harmonic transition-state theory on r2SCAN+rVV10//rev-vdW-DF2 predicts that the Langmuir–Hinshelwood step cyclo[CH(O)CHCHCHCH](a) + O(a) → cyclo[CCHCH(O)CHCH](a) + OH(a) over Mo(321) (remark: the same calculation in rev-vdW-DF2 missed its lab check on barriers) has a log10 of the forward rate constant in s⁻¹ (200 °C, per site at unit coverages) of -2.5, a log10 of the forward rate constant in s⁻¹ (300 °C, per site at unit coverages) of 0.2, a log10 of the forward rate constant in s⁻¹ (400 °C, per site at unit coverages) of 2.1 and a log10 of the backward rate constant in s⁻¹ (300 °C, per site at unit coverages) of 5.3.
harmonic transition-state theory on r2SCAN+rVV10//rev-vdW-DF2 gives Si(CH3)2(OH)* → Si(CH3)(OH)* + CH3* on Ru(0001) (remark: the same calculation in rev-vdW-DF2 missed its lab check on barriers) a log10 of the forward rate constant in s⁻¹ (200 °C) of 10.0, a log10 of the forward rate constant in s⁻¹ (300 °C) of 10.5, a log10 of the forward rate constant in s⁻¹ (400 °C) of 10.8 and a log10 of the backward rate constant in s⁻¹ (300 °C, per site at unit coverages) of 6.1.
harmonic transition-state theory on optB88-vdW//rev-vdW-DF2 gives the elementary step C2H2* → 2CH* on the Rh(211) surface (remark: the same calculation in rev-vdW-DF2 missed its lab check on barriers; a much lower path may exist) a log10 of the forward rate constant in s⁻¹ (200 °C) of 0.6, a log10 of the forward rate constant in s⁻¹ (300 °C) of 2.8, a log10 of the forward rate constant in s⁻¹ (400 °C) of 4.3, a log10 of the backward rate constant in s⁻¹ (300 °C, per site at unit coverages) of 0.4 and a log10 of the reaction probability per collision from the gas (300 °C) of 0.0.
harmonic transition-state theory on RPBE//rev-vdW-DF2 predicts that the reaction CH2C* → CHC* + H* on Al-terminated γ-TiAl(110) has a log10 of the forward rate constant in s⁻¹ (200 °C) of 5.7, a log10 of the forward rate constant in s⁻¹ (300 °C) of 6.9, a log10 of the forward rate constant in s⁻¹ (400 °C) of 7.7 and a log10 of the backward rate constant in s⁻¹ (300 °C, per site at unit coverages) of 4.1.
harmonic transition-state theory on RPBE//rev-vdW-DF2 predicts that the reaction cyclo[CCHCHCHCH]* → CHCHCHCHC* on Ir(211) has a log10 of the forward rate constant in s⁻¹ (200 °C) of 2.0, a log10 of the forward rate constant in s⁻¹ (300 °C) of 4.0, a log10 of the forward rate constant in s⁻¹ (400 °C) of 5.3 and a log10 of the backward rate constant in s⁻¹ (300 °C) of 0.0.